Within HSE06 on r2SCAN geometries, an O atom (bonded to 1 In and 3 Zn; to 1 In and 2 Zn without the defect; 2.84 Å from the defect) at an O vacancy holding two H (charge +2; as one H on metal and a hydroxyl; the missing O was bonded to 1 In and 3 Zn; nearest metals Zn at 2.0 Å, Zn at 2.3 Å, Zn at 2.4 Å, In at 2.4 Å and Zn at 3.2 Å) in amorphous ternary oxide containing indium and zinc in a mole ratio of 1 to 3 (remark: such values missed their lab check; a learned potential made the glass) is found to have a NQCC C_Q for ¹⁷O of 3.53 MHz.
Within a mean-field microkinetic model on r2SCAN+rVV10//rev-vdW-DF2 (worse than guessing on published processes), Al3Sc thermal ALD with alternating ScI3 and Al(CH3)3 pulses, ScI3 first, on Al3Sc(111) with mixed Al–Sc termination (doses: 10 Pa for 2 s then 100 Pa for 10 s, with 5 s purges) (remark: this model missed its lab check; saturation is unsure, as dense layers rebuild the surface; the cycles deposit an excess of the co-reactant's metal, with solid C favoured; the co-reactant alone keeps depositing its own metal) is found to have a net Al loading per cycle at T = 400 °C of 10 atoms/nm² and a net Sc loading per cycle at T = 400 °C of 0.00 atoms/nm².
Within transition-state theory on optB88-vdW//r2SCAN+rVV10, a full inhibitor layer of (dimethylamino)trimethylsilane (bound by SiMe3(NMe2) → SiMe3(NMe2)*) on amorphous Al2O3 with 7.2 × 10¹⁴ F atoms/cm² (grafting density 0.9 molecules/nm², 1.11 nm² simulation cell) (remark: r2SCAN+rVV10 missed its lab check on layers' densities and losses; one more molecule would fit; one patch of a glass that a learned potential made; the slab has a lower form) is found to have a lg(k_des/s⁻¹), molecular desorption, T = 150 °C of -2.5, a lg(k_des/s⁻¹), molecular desorption, T = 250 °C of 1.8, a lg(k_des/s⁻¹), molecular desorption, T = 350 °C of 4.7 and a lg(k_des/s⁻¹), molecular desorption, T = 450 °C of 6.7.
A Ti atom (bonded to 4 N) of gaseous tetrakis(diethylamido)titanium (Ti(NEt2)4) (one molecule in free space) was studied in r2SCAN ΔSCF on r2SCAN+rVV10 geometries (remark: less sure for a transition metal in a compound), where its Ti 2p3/2 XPS peak shift in binding energy, referenced to Ti with 4 bonded Cl neighbours in TiCl4 vapour equals -4.58 eV, its initial-state part of BE(Ti 2p3/2) − BE(2p3/2 of Ti bonded to 4 Cl in TiCl4 gas) equals -3.92 eV and its final-state contribution to the Ti 2p3/2 core-level shift relative to Ti bonded to 4 Cl in gas-phase TiCl4 equals -0.66 eV.
A C atom (bonded to H, C and S, and to Rh of the surface; one of 2 alike) of intact adsorbed thiophene on Rh(111) (clean surface) (at a coverage of 1.01/nm²) was studied in r2SCAN ΔSCF on r2SCAN+rVV10 geometries (remark: its lab check passed, but had no case like this; at best metastable, as a reacted form is lower), where its C 1s binding energy (referenced to the Fermi level, calibrated to one measured line) equals 284.62 eV.
MnP-type IrSi (structure optimized with r2SCAN, axes chosen so that c > a > b) was studied in LAK + Boltzmann transport with a constant mean free path (remark: the same calculation in r2SCAN missed its lab check; the lattice has imaginary phonons at 295 K in one or more functionals; so anisotropic that a polycrystal's value can lie far from the mean), where its ordinary RH (B ∥ a, B → 0, 295 K) equals 5.74 ×10⁻¹⁰ m³/C, its ordinary RH (B ∥ b, B → 0, 295 K) equals 3.94 ×10⁻¹⁰ m³/C, its 295 K low-field ordinary Hall coefficient (B along c, electrons negative, holes positive) equals 3.52 ×10⁻¹⁰ m³/C and its orientation-averaged normal Hall coefficient at 295 K (low field, negative for n-type conduction) equals 4.40 ×10⁻¹⁰ m³/C.
Within DD-PBE0 on HSE06 geometries, the Sn_{Si}–V_{O} complex in low quartz (SiO2) (charge +1, spin 1/2, about C1 symmetry, nucleus: Sn with 3 O at 1.93 to 1.95 Å, part of the defect and with the most spin) (remark: this charge is never the stable one) is found to have a Voronoi spin population of the atom of 0.651 electrons.
Within PBEsol on r2SCAN geometries, Rh diffusing by the vacancy mechanism in cubic Mo in Im-3m (on the Mo sublattice, in a pair with one Mo vacancy) (remark: the same calculation in r2SCAN missed its lab check on differences between solutes) is found to have a diffusion activation energy at the equilibrium vacancy concentration of 3.67 eV and a Q at fixed vacancy concentration of 0.68 eV.